Fe2Al3 (space group I4/mmm) | r2SCAN | density of states at the Fermi energy: 0.54 per eV per atom
RbGeON (space group #29) | r2SCAN | V_zz(Rb): -3.16 ×10²¹ V/m² | rubidium electric field gradient (EFG) asymmetry parameter: 0.96 | absolute value of eQV_zz/h at the rubidium nucleus: 10.2 MHz | Rb NQR frequency ν_NQR (highest line): 5.83 MHz | V_zz(Ge): -6.41 ×10²¹ V/m² | germanium electric field gradient (EFG) asymmetry parameter: 0.39